Task: estimate the harmonic transition-state theory on optB88-vdW//rev-vdW-DF2 result for the reaction Si2H6* → SiH3SiH2* + H* on Ru(10-15) precovered with 8.9 O per nm² (1.35 nm² cell) (remark: the same calculation in rev-vdW-DF2 missed its lab check on clean surfaces' barriers; it may split as it lands; the search may have missed a lower arrangement of the layer; the barrier may be too low, as DFT didn't follow the whole path).
Answer: 200 °C forward rate constant, log10(k/s⁻¹) 12.9, 300 °C forward rate constant, log10(k/s⁻¹) 13.0 and 400 °C forward rate constant, log10(k/s⁻¹) 13.0

Task: estimate the harmonic transition-state theory on rev-vdW-DF2 result for the reaction Rh(MeCp)(chd)* → Rh(cyclo[C(CH2)CHCHCHCH])(chd)* + H* on Rh(111) precovered with 10.2 H per nm² (1.57 nm² cell, chd: 1,3-cyclohexadiene) (remark: this method missed its lab check on clean surfaces' barriers; may be too fast, as any rise to the separated fragments isn't counted).
Answer: 200 °C forward rate constant, log10(k/s⁻¹) 9.5, 300 °C forward rate constant, log10(k/s⁻¹) 10.0 and 400 °C forward rate constant, log10(k/s⁻¹) 10.4